First-principles data

Compound & Symmetry & Case & Functional & Remark & Result \\
\hline
single Bi atom on free-standing ML 1H-WS2 with one empty S column & - & - & rev-vdW-DF2 on r²SCAN+rVV10 geometries & not checked against measurements & through-plane migration barrier across the sheet from the landing site 5.52 eV \\
surface-bound SiClI on silicon-terminated TaSi2(10-12) & - & - & rev-vdW-DF2 & this method missed its lab check; some starts fell apart, so it may be short-lived & formation energy with HCl(g), SiH4(g), HI(g) and H2(g) as reference species -2.28 eV \\
bilayer model 2 of a-SiO2 on top of a-InGaZnO4 & - & O atom (bonded to 1 H at 0.97 Å and 2 Ga at 1.95 Å; bonded to the added H; 4.1 Å into the amorphous InGaZnO4 from the interface) at N on O's site with added H (charge +4; spin moment 2 μB; 2.6 Å into the amorphous InGaZnO4 from the interface) in a stack & PBEsol ΔSCF on HSE06 geometries & atoms' shifts narrowly missed their lab check; one small model of the interface; the mean of any spin-split line; includes a wider rearrangement of the stack & change in the same atom's O 1s binding energy on introducing the defect 2.37 eV \\
gas-phase reaction WF6 → WF5 + F & - & - & a collision-limit estimate on PBE0-D3(BJ) with Lindemann falloff & not checked against measurements & decadic logarithm of the maximum rate coefficient in s⁻¹ at 300 °C in 100 Pa of N2 -24.7 \\
gaseous triisobutylaluminium (Al(iBu)3) & - & C atom (bonded to 3 H and C; one of 6 alike), molecule in vacuo & r²SCAN+rVV10 & - & r(C-H) 1.09 Å; d_C-C 1.53 Å \\
2H-MoSe2 & P6_3/mmc, hexagonal & Ti replacing Mo & r²SCAN+rVV10 & the spin is unsure & number of unpaired electrons per defect of charge -1 1; number of unpaired electrons per defect of charge -2 0.0; local magnetic moment on the Ti atom in charge state -1, within its PAW sphere 0.12 μ_B \\
single gas-phase pair of neutral Cr and Bi atoms & - & lowest state found, E(AB) − E(A) − E(B) & scalar-relativistic r²SCAN & not checked against measurements & interatomic potential at 0.3 Å 10993.5 eV; interatomic potential at 0.35 Å 7290.1 eV; interatomic potential at 0.4 Å 4984.1 eV; interatomic potential at 0.45 Å 3532.5 eV; interatomic potential at 0.5 Å 2571.6 eV; interatomic potential at 0.6 Å 1408.9 eV \\
gas-phase dissociative ionization e⁻ + Ru(PhEt) → Ru⁺ + PhEt + 2 e⁻ & - & PhEt: ethylbenzene & r²SCAN-D4//ωB97X-D3(BJ) & not checked against measurements; an atom's spin-orbit lowering may be too small & thermodynamic threshold (T = 0 K) 9.44 eV \\
trigonal Te & P3121 & interstitial Mo & HSE06 hybrid DFT & an unsure finite-size correction; a lower state may be missing; a charge may not be stable; this method missed its lab check on levels & zero-phonon transition energy for electron capture by the q = +1 defect 0.36 eV; reorganisation energy λ for electron capture by a centre of charge +1 0.26 eV; mean phonon energy E_ph for capture of an electron by the +1 charge state 10 meV; lower limit of the Huang-Rhys parameter for electron capture at q = +1 26.3; classical nonradiative multiphonon (NMP) barrier for electron capture in charge state +1 0.01 eV \\
parallel bilayer of MgCl2 on H-MoTe2 in AbA BcA stacking & - & registry given bottom first, anions in caps, strained to a shared lattice constant a & rev-vdW-DF2 & not checked against measurements & electrostatic potential offset between vacuum plateaus (top minus bottom) 178.3 mV; interlayer shear phonon frequency with the layers treated as rigid 16.8 1/cm; rigid-layer breathing mode frequency 34.5 1/cm \\
the Ir adatom on Si-terminated MnP-type IrSi(011) & - & ideal cut, lowest-energy termination & r²SCAN + transition-state theory with r²SCAN vibrations & this method missed its lab check on pure metals' adatoms; the perfect crystal would probably distort at 0 K; a lower path may exist; uses lower magnetic states in which it wasn't relaxed; the crystal distorts easily, so it may depend on the cell; may not be converged with the cell's size & base-10 logarithm of the surface mass-transport coefficient δD in cm³ s⁻¹ in the [100] direction at 100 °C, stoichiometric material -48.0; base-10 logarithm of the surface mass-transport coefficient δD in cm³ s⁻¹ in the [100] direction at 300 °C, stoichiometric material -34.4; base-10 logarithm of the surface mass-transport coefficient δD in cm³ s⁻¹ in the [100] direction at 400 °C, stoichiometric material -30.6 \\
a-HfO2 (6.7 OH/nm²) & - & F atom (bonded to Hf of the surface) of reacted XeF2 (split into Xe (with no bond to the surface) and 2 × F (on Hf)), coverage 0.84 × 10¹⁴ cm⁻² & PBEsol ΔSCF on r²SCAN+rVV10 geometries & its lab check passed, but had no case like this; one small patch, and a learned potential made the glass; other products may be lower & F 1s BE (vs. E_vac of the adsorbate-free surface, one-point calibration to experiment) 687.80 eV \\
HfSiO4 & I41/amd & vacancy of Hf, net spin 0 μB at charge 0 and 1 μB at charge -1 & HSE06 hybrid DFT & one charge is never the lowest (negative U) & trap level E_t − E_v (0/1−) 1.98 eV; trap depth E_c − E_t (0/1−) 5.26 eV \\
conversion of the adsorbates Al(CH3CH(CH2)CH3)3 and CuI into the adsorbates Al(CH3CH(CH2)CH3)3I and Cu on θ-CuAl2(001) terminated by aluminum & - & - & harmonic transition-state theory on optB88-vdW//rev-vdW-DF2 & the same calculation in rev-vdW-DF2 missed its lab check on barriers; the surface itself rearranges; only an estimate, as no saddle converged; further bonds break past the saddle & base-10 logarithm of the per-site reverse rate constant in s⁻¹ at 300 °C and unit coverages 0.2 \\
oxidation of the Si-Si linkage in Si(SiH3)2(OH)-SiH3 (a molecular model of silicon) in aqueous media with Br2 as the oxidant & - & microsolvated by 3 additional waters, 1 mol/L etchant, concerted oxidation & ωB97M-V/C-PCM//B3LYP-D4 & this method missed its lab check; the change with temperature is unreliable & log10 of the per-bond transition state theory rate in s⁻¹ at 80 °C in 1 M etchant -0.6 \\
SiOCH model surface of methylated a-SiO2 (2.8 Si-CH3/nm², 1.4 OH/nm²) & - & (dimethylamino)trimethylsilane adsorbed, A = 1.45 nm² per cell & transition-state theory on HSE06-D3(BJ)//r²SCAN+rVV10 & not checked against measurements; one patch of a glass that a learned potential made; the slab may have a lower form & Arrhenius activation energy of molecular desorption at 250 °C 0.78 eV; common logarithm of k_des in s⁻¹ for the molecularly adsorbed species leaving intact at 150 °C 8.8; common logarithm of k_des in s⁻¹ for the molecularly adsorbed species leaving intact at 250 °C 10.6; common logarithm of k_des in s⁻¹ for the molecularly adsorbed species leaving intact at 350 °C 11.8; common logarithm of k_des in s⁻¹ for the molecularly adsorbed species leaving intact at 450 °C 12.7 \\
a-Al2O3 (7.2 OH/nm²) & - & reaction MoCl5 → MoCl4* + Cl* at a full inhibitor layer of methanesulfonic acid (bound by MeSO3H + OH* → CH3SO3* + H2O; 3.6 per nm²), A = 1.11 nm² per cell & HSE06-D3(BJ)//r²SCAN+rVV10 & not checked against measurements; one patch of a glass that a learned potential made; the slab has a lower form & transition-state energy relative to the separated reactants 1.58 eV; surface reaction barrier starting from the adsorbed state 2.80 eV; ΔE_TS, inhibited minus uninhibited surface, each at its best site 3.54 eV \\
gaseous NiF & - & name: nickel monofluoride & PBE0-D3(BJ)//ωB97X-D3(BJ) & not checked against measurements; a ground state's spin is unsure; not a one-electron transition, so may not be a spectrum's first strong band & anion vertical electron detachment energy (VEDE) 1.60 eV \\
Al/Co-terminated CoAl(110) with one Al atom 4.1 Å below the surface replaced by B & - & - & BEEF-vdW on rescaled rev-vdW-DF2 geometries & the same calculation in rev-vdW-DF2 missed its lab check on pure metals & substitution energy of B for Al (B referenced to gas-phase BH3 minus 3/2 H2, Al to solid Al) 1.08 eV \\
clean Mo(110) & - & reaction SiH2Cl2 → SiH2Cl* + Cl* (dissociative adsorption), A = 1.12 nm² per surface cell & RPBE//r²SCAN+rVV10 & not checked against measurements & adsorption energy before reaction (negative if bound) -1.64 eV; reaction energy with the separated reactants as the zero of energy, to the product -2.50 eV \\
PtS2 monolayer supported on a polar α-In2Se3-like Ga2S3 monolayer & - & PtS2 (1×1) on the four-coordinate face of the polar monolayer (1×1), the latter strained to match and polarized toward the interface & rev-vdW-DF2 with spin-orbit coupling & not checked against measurements & valence-band offset ΔE_v (PtS2 minus polar layer) -0.708 eV; energy of the highest PtS2 valence state with respect to the vacuum underneath the polar layer -7.532 eV; conduction-band offset (CBO) of PtS2 with respect to the polar layer -0.859 eV; conduction band edge E_c of PtS2 with respect to the vacuum level beneath the polar layer -5.989 eV \\
Ru(0001)-p(2×2)-O (θ = 1/4, hcp sites) & - & C atom (in C9H9O3Ru; bonded to 2 H, C and Ru; C-C 1.43 Å, C-Ru 2.23 Å) of the adsorbed product of the step Ru(dmbd)(CO)3 → C9H9O3Ru* + H* (Ru(dmbd)(CO)3 dissociates at a C-H bond of one of the diene's methyls; dmbd = 2,3-dimethylbutadiene), coverage 0.99 × 10¹⁴ cm⁻² & RPBE ΔSCF on r²SCAN+rVV10 geometries & not checked against measurements; the product may have lower forms & core-level C 1s binding-energy shift (relative to C bonded to 2 H, C and Ru in gaseous Ru(dmbd)(CO)3, after adding the adsorbate-free surface's work function) -1.32 eV \\
bare Co(0001) & - & reaction [C5H7O2]* + Ru(tmm)(CO)3 → [C5H7O2]Ru(tmm)(CO)2* + CO (Ru(tmm)(CO)3 = tricarbonyl(trimethylenemethane)ruthenium) at a full inhibitor layer of acetylacetone (enol) (bound by Hacac → C5H7O2* + ½ H2; 2.7 per nm²), 1.47 nm² cell, gas at 10 Pa & transition-state theory on rev-vdW-DF2//r²SCAN+rVV10 & not checked against measurements; an unconfirmed saddle; the separated products may be too high; with estimated vibrations & base-10 logarithm of the per-site net rate in s⁻¹ at 150 °C, assuming no competing reactions -20.9; base-10 logarithm of the per-site net rate in s⁻¹ at 250 °C, assuming no competing reactions -17.2; base-10 logarithm of the per-site net rate in s⁻¹ at 350 °C, assuming no competing reactions -14.6 \\
AgNbO3 & P21/c & - & DFT (PBEsol) & the same calculation in r2SCAN+rVV10 missed its lab check & static relative permittivity (at 0 K) 60.9 \\